DFT results

1. Pd2Pt9Cu in P4/mmm: r2SCAN meta-GGA average Bader volume per Pd atom 13.4 Å3, average Bader volume per Pt atom 15.8 Å3, average Bader volume per Cu atom 9.8 Å3
2. YPd2Sn2 in #129: r2SCAN meta-GGA average Bader volume per Y atom 17.7 Å3, average Bader volume per Pd atom 22.6 Å3, average Bader volume per Sn atom 22.4 Å3